Calculated properties

| crystal | system | functional | remark | result |
|---|---|---|---|---|
| gaseous SnMe | name: methyltin | ωB97M-V//ωB97X-D3(BJ) | - | Sn 5p character of the vertically ionized orbital 95 %; hole-orbital RMS radius (vertical ionisation) 1.9 Å |
| gaseous Sn(O)H | name: hydridooxotin | ωB97M-V//ωB97X-D3(BJ) | spin-contaminated | Sn 5p character of the vertically ionized orbital 39 %; Sn 5s character of the vertically ionized orbital 26 %; H 1s character of the vertically ionized orbital 24 %; O 2p character of the vertically ionized orbital 9 %; hole-orbital RMS radius (vertical ionisation) 1.8 Å |
| gaseous SnH2Br | name: bromodihydridotin | ωB97M-V//ωB97X-D3(BJ) | - | Sn 5p character of the vertically ionized orbital 54 %; Br 4p character of the vertically ionized orbital 15 %; Sn 5s character of the vertically ionized orbital 15 %; H 1s character of the vertically ionized orbital 12 %; hole-orbital RMS radius (vertical ionisation) 1.9 Å |
| gaseous SnH2I | name: dihydridoiodotin | ωB97M-V//ωB97X-D3(BJ) | - | Sn 5p character of the vertically ionized orbital 53 %; I 5p character of the vertically ionized orbital 19 %; Sn 5s character of the vertically ionized orbital 14 %; H 1s character of the vertically ionized orbital 11 %; hole-orbital RMS radius (vertical ionisation) 2.0 Å |
| gaseous SnMe2(OH) | name: hydroxodimethyltin | ωB97M-V//ωB97X-D3(BJ) | - | Sn 5p character of the vertically ionized orbital 47 %; Sn 5s character of the vertically ionized orbital 18 %; C 2p character of the vertically ionized orbital 15 %; O 2p character of the vertically ionized orbital 10 %; H 1s character of the vertically ionized orbital 4 %; hole-orbital weight outside the occupied free-atom shells (vertical ionization) 4 % |
| gaseous SnI | name: tin monoiodide | ωB97M-V//ωB97X-D3(BJ) | - | Sn 5p character of the vertically ionized orbital 86 %; I 5p character of the vertically ionized orbital 11 %; hole-orbital RMS radius (vertical ionisation) 2.0 Å |
| gaseous SnEt2 | name: diethyltin | ωB97M-V//ωB97X-D3(BJ) | - | Sn 5p character of the vertically ionized orbital 44 %; C 2p character of the vertically ionized orbital 25 %; Sn 5s character of the vertically ionized orbital 18 %; H 1s character of the vertically ionized orbital 7 %; hole-orbital RMS radius (vertical ionisation) 2.0 Å |
| gaseous SnH2(CF3) | name: dihydrido(trifluoromethyl)tin | ωB97M-V//ωB97X-D3(BJ) | - | Sn 5p character of the vertically ionized orbital 66 %; Sn 5s character of the vertically ionized orbital 13 %; H 1s character of the vertically ionized orbital 8 %; hole-orbital weight outside the occupied free-atom shells (vertical ionization) 5 %; hole-orbital RMS radius (vertical ionisation) 1.8 Å |